Simulation summary

Within PBEsol+DMFT at 600 K, T-lanthanum copper oxide (I4/mmm, tetragonal) (double counting: following, kelvin: 600) is found to have a magnetic ions' share of the states at the poorer edge of that gap of 41 %.